* Cd4BeTe5 (space group R3m): MACE-MPA-0 (machine-learned potential) volume 33.8 Å3/atom
* Hf3Se3S2Te (space group P1): rev-vdW-DF2 volume 25.6 Å3/atom
* MgMnNi4Au2N2 (space group I4/mmm), under biaxial strain of -3% in the (100) plane: r²SCAN+rVV10 (remark: not the ground state) volume 11.3 Å3/atom
* AlB2 (aluminum diboride) (space group P6/mmm): OFR2 volume 8.5 Å3/atom
* LiCaRuGa3 (space group R3m): DFT-PBEsol volume 17.2 Å3/atom
* SrMgPd2Zn2 (space group P-3m1): OFR2 volume 19.7 Å3/atom
* CuRh2Pt (space group I-4m2): r²SCAN+SOC volume 13.6 Å3/atom
* MgLuYAl (space group F-43m): DFT (LDA) volume 22.4 Å3/atom